{"formula": "La3Bi2S", "sg": "Immm, No. 71", "xc": "PET-OMAD-S (machine-learned potential)", "energy of formation [eV per atom]": -1.3}
{"formula": "Ta3Ru", "sg": "Pm-3n, No. 223", "xc": "DFT (PBEsol)", "bulk modulus [GPa]": 248}
{"formula": "Ti2Co", "sg": "I4/mcm, No. 140", "xc": "DFT (r2SCAN)", "lowest optical phonon at the zone centre (negative if imaginary) [cm⁻¹]": 137.1}
{"formula": "Sr4ZnIn", "sg": "P4/mmm, No. 123", "case": "+2.4% uniaxial strain along [001], other dimensions held", "xc": "DFT (r2SCAN)", "mean distance to the nearest neighbour [Å]": 3.451, "shortest distance from Zn to its first shell of neighbours [Å]": 3.397, "longest distance from Zn to its first shell of neighbours [Å]": 3.397}
{"formula": "InAl2N3", "sg": "P-3m1, No. 164", "case": "at 1.5 GPa", "xc": "PET-MAD-S 1.6 (machine-learned potential)", "mean lattice thermal conductivity at 300 K [W/(m K)]": 11.69, "lattice thermal conductivity across the c axis at 300 K [W/(m K)]": 11.91, "lattice thermal conductivity along the c axis at 300 K [W/(m K)]": 11.24, "mean lattice thermal conductivity at 300 K with a single isotope of each element [W/(m K)]": 11.70}
{"formula": "ordered Mg0.5Zn1.5Pt", "sg": "P6/mmm, No. 191", "xc": "DFT (PBEsol)", "volume [Å³ per atom]": 16}
{"formula": "ordered Sn0.125Ge0.125Si0.75", "sg": "P-42m, No. 111", "case": "+1.2% biaxial strain in the (001) plane", "xc": "DFT (r2SCAN)", "remark": "without LO-TO splitting", "top optical phonon [cm⁻¹]": 465}
{"formula": "PdCuGa2", "sg": "P4/mmm, No. 123", "xc": "SCAN+rVV10", "density of states within about 0.2 eV of the Fermi level [states/eV per atom]": 0.207, "mean Fermi velocity [10⁵ m/s]": 11.41}
{"formula": "Mg3Zn3S5Se", "sg": "P3m1, No. 156", "xc": "DFT-LDA", "remark": "doubtful: it includes the strain energy of another functional's geometry", "energy of formation [eV per atom]": -1.1}
{"formula": "InSbS4", "sg": "P2/m, No. 10", "case": "-1.5% uniaxial strain along [010]", "xc": "MACE-MPA-0+D3(BJ) (machine-learned potential)", "remark": "doubtful: it relaxed to a cell whose proportions differ from the given one's by over 8%", "lowest optical phonon at the zone centre (negative if imaginary) [cm⁻¹]": 74.69}
{"formula": "Mg2Zr3Cu", "sg": "P4/mmm, No. 123", "xc": "MACE-MPA-0 (machine-learned potential)", "remark": "without LO-TO splitting", "top optical phonon [cm⁻¹]": 223}
{"formula": "CsPSSe2", "sg": "Immm, No. 71", "case": "-0.8% uniaxial strain along [100]", "xc": "hybrid DFT (HSE06)", "lowest optical phonon at the zone centre (negative if imaginary) [cm⁻¹]": 28.96}